According to r²SCAN, hexagonal BaCuAs (P-6m2, hexagonal) has a volume of 25 Å^3/atom.
According to GGA-PBEsol, monoclinic Ba3CaAg4Sn4 (C2, monoclinic) has a volume of 27 Å^3/atom.
According to TM, cubic TaCu3 (Fm-3m, cubic) has a volume of 13 Å^3/atom.
At the GGA-PBEsol level, tetragonal BaLaS2F (P4/nmm, tetragonal) (ε_biax = -0.5% in the (100) plane) shows a volume of 25 Å^3/atom.
According to PET-OMat-S (machine-learned potential), tetragonal ZnSnP2 (P-4m2, tetragonal) (under an applied pressure of 2 GPa) has a volume of 23 Å^3/atom.
At the PET-OMAD-S (machine-learned potential) level, cubic Ba2HfPdO6 (Fm-3m, cubic) shows a volume of 13 Å^3/atom.
According to LDA, tetragonal Rb2MgH4 (I4/mmm, tetragonal) has a volume of 16 Å^3/atom.
According to PET-MAD-S 1.6 (machine-learned potential), tetragonal BaAuZn3 (I4mm, tetragonal) has a volume of 22 Å^3/atom.
At the GGA-PBEsol level, monoclinic Au2AsPSe8 (C2, monoclinic) shows a volume of 26 Å^3/atom.
According to r2SCAN+rVV10, trigonal Sn2Mo2SSe7 (P3m1, trigonal) has a volume of 23 Å^3/atom.
According to PET-OMat-S (machine-learned potential), trigonal Nb5MoCN5 (P3m1, trigonal) has a volume of 11 Å^3/atom.
At the r2SCAN+SOC level, hexagonal Mg2LaCuP3 (P63/mmc, hexagonal) shows a volume of 22 Å^3/atom.
According to optB88-vdW, tetragonal LuOs2Si2 (I4/mmm, tetragonal) has a volume of 16 Å^3/atom.
At the GGA-PBEsol level, KNaIn2IBr3 (Pm) shows a volume of 34 Å^3/atom.
At the PET-OMAD-S (machine-learned potential) level, tetragonal In4P2AsSb (P-4m2, tetragonal) shows a volume of 28 Å^3/atom.
At the WC level, tetragonal BaCaBiF (P4/nmm, tetragonal) shows a volume of 30 Å^3/atom.
According to GGA-PBEsol, In4GaSb3Te3 (Pmm2) has a volume of 34 Å^3/atom.
At the LDA level, tetragonal LaIrGa5 (P4/mmm, tetragonal) shows a volume of 19 Å^3/atom.
At the OFR2 level, monoclinic Sc4Te5Se (C2, monoclinic) shows a volume of 29 Å^3/atom.
At the mBEEF level, tetragonal Mg2HfZn3 (P4/mmm, tetragonal) shows a volume of 17 Å^3/atom.
At the r2SCAN+D3(BJ) level, monoclinic LaLu2F3At6 (Cm, monoclinic) shows a volume of 30 Å^3/atom.
According to PET-OMat-S (machine-learned potential), rhombohedral Pb8S3SeTe4 (R-3m, rhombohedral) has a volume of 31 Å^3/atom.
At the MS1 level, tetragonal InGa2P3 (I-4m2, tetragonal) (ε_biax = -2.4% in the (001) plane) shows a volume of 22 Å^3/atom.
At the PET-OMat-S (machine-learned potential) level, monoclinic Mg3VO4 (P2/c, monoclinic) (ε_biax = -3.6% in the (100) plane) shows a volume of 9 Å^3/atom.